According to DD-RSH-CAM, a substitutional Zr impurity at the La site (Zr(La)) in orthorhombic YLaO3 has a (-/+) level relative to the valence band maximum of 5.73 eV, a (-/+) level's depth below the conduction band minimum of 1.90 eV, a (2-/-) level relative to the valence band maximum of 6.03 eV, a (2-/-) level's depth below the conduction band minimum of 1.61 eV, a (3-/2-) level relative to the valence band maximum of 6.35 eV and a (3-/2-) level's depth below the conduction band minimum of 1.29 eV.
At the r2SCAN+rVV10 with HSE06 band edges level, a substitutional As impurity at the Se site (As(Se)) in AlCuP2Se6 (R3) (site multiplicity 9, Wyckoff letter b, coordinates 0.03, 0.65, 0.98) shows a (0/+) level relative to the valence band maximum of 0.51 eV, a (0/+) level's depth below the conduction band minimum of 1.76 eV, a (-/0) level relative to the valence band maximum of 1.19 eV and a (-/0) level's depth below the conduction band minimum of 1.07 eV.
At the HSE06 level, an interstitial H atom (H(i)) in PoO2 (Fm-3m) shows a (-/+) level relative to the valence band maximum of 2.32 eV and a (-/+) level's depth below the conduction band minimum of 0.26 eV.
At the r2SCAN with HSE06 band edges level, a substitutional N impurity at the O site (N(O)) in BaSb2O6 (P-31m) shows a (0/+) level relative to the valence band maximum of 1.43 eV, a (0/+) level's depth below the conduction band minimum of 3.40 eV, a (-/0) level relative to the valence band maximum of 3.00 eV and a (-/0) level's depth below the conduction band minimum of 1.83 eV.
At the r2SCAN with HSE06 band edges level, Si on Ga's site in chalcopyrite Ga2AsP (I-42d) (remark: further charges may be stable) shows a (-/+) level relative to the valence band maximum of 1.97 eV and a (-/+) level's depth below the conduction band minimum of 0.08 eV.
At the r2SCAN+rVV10 with HSE06 band edges level, an Y-site vacancy (V(Y)) in CdYCsSe3 (Cmcm) (remark: further charges may be stable) shows a (-/+) level relative to the valence band maximum of 0.77 eV, a (-/+) level's depth below the conduction band minimum of 2.37 eV, a (3-/2-) level relative to the valence band maximum of 1.55 eV and a (3-/2-) level's depth below the conduction band minimum of 1.59 eV.
At the HSE06 level, a B-on-Ge antisite (B(Ge)) in Sr3Ge2B6O16 (P-1) (remark: further charges may be stable) shows a (0/+) level relative to the valence band maximum of 0.64 eV, a (0/+) level's depth below the conduction band minimum of 5.97 eV, a (-/0) level relative to the valence band maximum of 1.17 eV and a (-/0) level's depth below the conduction band minimum of 5.44 eV.
According to r2SCAN with HSE06 band edges, a substitutional Mg impurity at the Dy site (Mg(Dy)) in ZnDy2S4 (Pnma) (crystallographic site 4a located at 0, 0, 0) (remark: 4f levels left out) has a (0/3+) level relative to the valence band maximum of 0.30 eV, a (0/3+) level's depth below the conduction band minimum of 3.03 eV, a (-/0) level relative to the valence band maximum of 0.43 eV and a (-/0) level's depth below the conduction band minimum of 2.89 eV.
At the r2SCAN with HSE06 band edges level, a substitutional Al impurity at the Si site (Al(Si)) in HP-clinoenstatite MgSiO3 shows a (-/0) level relative to the valence band maximum of 1.58 eV and a (-/0) level's depth below the conduction band minimum of 5.06 eV.
At the r2SCAN+rVV10 with HSE06 band edges level, an interstitial H atom (H(i)) in Al2CuAgTe4 (I-4) shows a (-/+) level relative to the valence band maximum of 0.66 eV and a (-/+) level's depth below the conduction band minimum of 1.46 eV.
At the r2SCAN with HSE06 band edges level, an interstitial H atom (H(i)) in SnSr2 (Pnma) (remark: further charges may be stable) shows a (-/+) level relative to the valence band maximum of 0.05 eV and a (-/+) level's depth below the conduction band minimum of 0.54 eV.
According to HSE06, a substitutional Zn impurity at the Li site (Zn(Li)) in Os2Mg4LiH13 (P6_3/mmc) has a (-/+) level relative to the valence band maximum of 3.52 eV and a (-/+) level's depth below the conduction band minimum of 1.07 eV.
At the r2SCAN with HSE06 band edges level, a substitutional F impurity at the Te site (F(Te)) in AlCuTeS (Cc) shows a (-/+) level relative to the valence band maximum of 1.51 eV and a (-/+) level's depth below the conduction band minimum of 0.97 eV.
According to HSE06, a substitutional Cl impurity at the S site (Cl(S)) in GaS (P-6m2) (Wyckoff 2i, x = 2/3, y = 1/3, z = 0.15) has a (0/+) level relative to the valence band maximum of 1.70 eV, a (0/+) level's depth below the conduction band minimum of 0.70 eV, a (-/0) level relative to the valence band maximum of 1.80 eV and a (-/0) level's depth below the conduction band minimum of 0.60 eV.
At the r2SCAN with HSE06 band edges level, a Zn-site vacancy (V(Zn)) in 4H-ZnS (2b position, fractional coordinates 1/3, 2/3, 0.25) (remark: further charges may be stable) shows a (2-/-) level relative to the valence band maximum of 1.20 eV and a (2-/-) level's depth below the conduction band minimum of 2.21 eV.
At the HSE06 level, the complex formed by a substitutional Mg impurity at the Si site and a substitutional F impurity at the O site (Mg(Si)–F(O)) in low quartz (SiO2) shows a (-/0) level relative to the valence band maximum of 1.94 eV and a (-/0) level's depth below the conduction band minimum of 5.84 eV.
According to r2SCAN with HSE06 band edges, a substitutional C impurity at the N site (C(N)) in Ca2Ba3Si2N6 (C2/c) (at (0.21, 0.09, 0.45), Wyckoff 8f) has a (0/+) level relative to the valence band maximum of 0.28 eV, a (0/+) level's depth below the conduction band minimum of 2.35 eV, a (-/0) level relative to the valence band maximum of 1.30 eV and a (-/0) level's depth below the conduction band minimum of 1.33 eV.
According to PBE0, Cl on O's site next to Ge on Al's site in α-Al2O3 (R-3c) has a (0/2+) level relative to the valence band maximum of 5.09 eV, a (-/0) level relative to the valence band maximum of 7.39 eV and a (2-/-) level relative to the valence band maximum of 7.94 eV.
At the HSE06 level, a substitutional N impurity at the O site (N(O)) in MoNb2O8 (P1) (crystallographic site 1a located at 0.24, 0.58, 0.63) (remark: further charges may be stable) shows a (-/3+) level relative to the valence band maximum of 1.51 eV and a (-/3+) level's depth below the conduction band minimum of 1.78 eV.
According to r2SCAN with HSE06 band edges, Al vacancy in Ca2Al2Sn2O9 (Pbcn) (remark: further charges may be stable) has a (2-/0) level relative to the valence band maximum of 2.65 eV, a (2-/0) level's depth below the conduction band minimum of 2.18 eV, a (3-/2-) level relative to the valence band maximum of 3.20 eV and a (3-/2-) level's depth below the conduction band minimum of 1.64 eV.
According to HSE06, a substitutional N impurity at the O site (N(O)) in ε-Bi2O3 (Pccn) (8e site (0.13, 0.06, 0.83)) has a (2+/3+) level relative to the valence band maximum of 1.34 eV and a (2+/3+) level's depth below the conduction band minimum of 1.93 eV.
At the HSE06 level, a Sb interstitial (Sb(i)) in CuSrSb (P6_3/mmc) (remark: further charges may be stable) shows a (-/0) level relative to the valence band maximum of 0.00 eV and a (-/0) level's depth below the conduction band minimum of 0.40 eV.
At the DD-RSH-CAM level, Li vacancy in LiInMo3O8 (P3m1) (remark: further charges may be stable) shows a (-/0) level relative to the valence band maximum of 1.05 eV and a (-/0) level's depth below the conduction band minimum of 2.09 eV.
At the HSE06 level, a Ge interstitial (Ge(i)) in CdGeN2 (Pna2_1) (remark: further charges may be stable) shows a (0/+) level relative to the valence band maximum of 2.25 eV and a (0/+) level's depth below the conduction band minimum of 0.02 eV.